Calculated properties

crystal & theory & remark & surface reaction energy ΔE, each adsorbate in its own cell [eV] \\
\hline
the reaction CCO* → C2* + O* on Ru(10-15) & RPBE//rev-vdW-DF2 & not checked against measurements & -0.85 \\
CH$_{3}$C(C)O(ads) → CH$_{2}$C(C)O(ads) + H(ads) on the Mo(321) surface & RPBE//rev-vdW-DF2 & not checked against measurements & 0.05 \\